First-principles data

Task: estimate the DFT (PBEsol) result for HfTiZr2O8 (I-42m) (-1.5% uniaxial strain along [001]).
Answer: theoretical bandgap 3.37 eV

Task: estimate the DFT (r2SCAN) result for MgZnSn4O10 (Amm2, #38).
Answer: θD from the mean sound velocity 464.6 K

Q: What does DFT (r2SCAN) give for RuCo2NiSi8 (Pmmm, #47)?
A: The DOS within ~0.4 eV of EF is 0.309 states/eV per atom.

Task: estimate the PBE0@PBE result for Mg2Zn2SeTe3 (Pmm2) (+5.4% shear strain between [001] and [010]).
Answer: theoretical bandgap 2.70 eV

Q: What does DFT (LDA) give for Hf3TiS8 (Cmmm, #65)?
A: The E_form is -1.41 eV per atom.

Q: What does PBEsol0 give for LaEuO3 (P3m1, #156)?
A: The largest local spin magnetic moment μ_spin is 5.923 Bohr magnetons.

Task: estimate the DFT (LDA) result for Zn3GeO4 (R3m, #160).
Answer: effective mass of electrons 0.16 m₀

Q: What does LAK give for CdInAlO4 (R3m, #160) ((0001) biaxial strain, ε = +0.75%)?
A: The average volume per atom is 12.7 Å3/atom.

Q: What does hybrid DFT (HSE06) give for Cs2CuAsCl6 (Fm-3m, #225) (lattice parameters set to Cs2CuAsBr6 values)?
A: The theoretical bandgap is 1.95 eV.

Task: estimate the SevenNet-l3i5 (machine-learned potential) result for BVO (BiVO4) (Cmmm, #65).
Answer: polycrystalline shear modulus in the Voigt-Reuss-Hill approximation 62.93 GPa and Young's modulus (Voigt–Reuss–Hill average) 165.5 GPa

Q: What does PET-MAD-S 1.6 (machine-learned potential) give for In2Al2AsPSb2 (Pmm2) (-1.5% uniaxial strain along [100])?
A: The average volume per atom is 27.8 Å3/atom.

Task: estimate the DFT (LDA) result for a 2D slab of Hf2SSe3.
Answer: electron affinity 5.34 eV